Calculated properties

GGA-PBEsol predicts that ilmenite cadmium metastannate in R$\bar{3}$ has an energy difference ΔE with respect to the C2/m phase of -99.44 meV/atom.
GGA-PBEsol gives NbTi$_{3}$O$_{8}$ in P2/m an energy difference ΔE with respect to the C2/m phase of -1.48 meV/atom.
GGA-PBEsol gives diamond cubic Si in Fd-3m (remark: doubtful: it includes the strain energy of another functional's geometry) an energy difference ΔE with respect to the C2/m phase of -70.86 meV/atom.
LAK gives trigonal elemental selenium in P3$_{2}$21 (remark: doubtful: it includes the strain energy of another functional's geometry) an energy difference ΔE with respect to the C2/m phase of -303.7 meV/atom.
r²SCAN gives LiAsSe$_{2}$ in P4/mmm (remark: doubtful: it includes the strain energy of another functional's geometry) an energy difference ΔE with respect to the C2/m phase of 105.5 meV/atom.
revTPSS gives cubic titania in Fm$\bar{3}$m (remark: doubtful: it includes the strain energy of another functional's geometry) an energy difference ΔE with respect to the C2/m phase of 205.1 meV/atom.
LAK predicts that MgAg$_{2}$ in Cmcm (remark: doubtful: it includes the strain energy of another functional's geometry) has an energy difference ΔE with respect to the C2/m phase of -20.58 meV/atom.
Tersoff (force field) gives zinc-blende SiGe an energy difference ΔE with respect to the C2/m phase of 1.67 meV/atom.
MACE-MPA-0 (machine-learned potential) gives Pb2SSe in P4/mmm an energy difference ΔE with respect to the C2/m phase of 4.84 meV/atom.
LDA gives aluminium tantalate in I4$_{1}$md (remark: doubtful: it includes the strain energy of another functional's geometry) an energy difference ΔE with respect to the C2/m phase of 24.18 meV/atom.
r²SCAN gives cubic BaBiO3 in Fm-3m (remark: doubtful: it includes the strain energy of another functional's geometry) an energy difference ΔE with respect to the C2/m phase of 21.45 meV/atom.
SCAN predicts that hafnium zirconate in P2$_{1}$/c (remark: doubtful: it includes the strain energy of another functional's geometry) has an energy difference ΔE with respect to the C2/m phase of 9.25 meV/atom.